Formula  Symmetry  Case  Theory  Result
tetragonal CoAu7Si2  No. 139  lattice parameters set to CoPt7Si2 values  PBEsol+DMFT  maximum PM-phase persistent d-shell moment 1.835 Bohr magnetons; maximum short-time (τ = 0) d-shell moment 1.933 Bohr magnetons
rhombohedral ZnMn2TiO6  No. 146  -  PBEsol+DMFT  maximum PM-phase persistent d-shell moment 4.781 Bohr magnetons; maximum short-time (τ = 0) d-shell moment 4.803 Bohr magnetons
tetragonal FeSbO4  No. 109  +2.4% isotropic strain within the (001) plane  PBEsol+DMFT  maximum PM-phase persistent d-shell moment 4.719 Bohr magnetons; maximum short-time (τ = 0) d-shell moment 4.744 Bohr magnetons
Ti2Fe2Ir2AlGa  P-4m2  -  PBEsol+DMFT  maximum PM-phase persistent d-shell moment 0.051 Bohr magnetons; maximum short-time (τ = 0) d-shell moment 1.659 Bohr magnetons
hexagonal VNiSb  No. 194  -  PBEsol+DMFT  maximum PM-phase persistent d-shell moment 1.233 Bohr magnetons; maximum short-time (τ = 0) d-shell moment 2.255 Bohr magnetons; mass enhancement m*/m 2.217
MnPb2  I4/mcm  on the lattice of MnSn2  PBEsol+DMFT  maximum PM-phase persistent d-shell moment 2.424 Bohr magnetons; maximum short-time (τ = 0) d-shell moment 2.893 Bohr magnetons
tetragonal Ti3Au  No. 123  lattice parameters set to Zr3Au values  PBEsol+DMFT  maximum PM-phase persistent d-shell moment 0.430 Bohr magnetons; maximum short-time (τ = 0) d-shell moment 1.750 Bohr magnetons; mass enhancement m*/m 1.364
monoclinic Hf2CoSi2  No. 12  -  PBEsol+DMFT  maximum PM-phase persistent d-shell moment 0.185 Bohr magnetons; maximum short-time (τ = 0) d-shell moment 1.379 Bohr magnetons; mass enhancement m*/m 1.188
monoclinic Cu2TiS3  No. 9  -  PBEsol+DMFT  maximum PM-phase persistent d-shell moment 0.014 Bohr magnetons; maximum short-time (τ = 0) d-shell moment 1.491 Bohr magnetons
Mn2PtNi9  P4/mmm  -  PBEsol+DMFT  maximum PM-phase persistent d-shell moment 3.407 Bohr magnetons; maximum short-time (τ = 0) d-shell moment 3.594 Bohr magnetons
trigonal NiTi  No. 157  -  PBEsol+DMFT  maximum PM-phase persistent d-shell moment 0.303 Bohr magnetons; maximum short-time (τ = 0) d-shell moment 1.657 Bohr magnetons; mass enhancement m*/m 1.320
tetragonal Mo2Ag2CuAl3  No. 99  -  PBEsol+DMFT  maximum PM-phase persistent d-shell moment 0.289 Bohr magnetons; maximum short-time (τ = 0) d-shell moment 1.834 Bohr magnetons; mass enhancement m*/m 1.189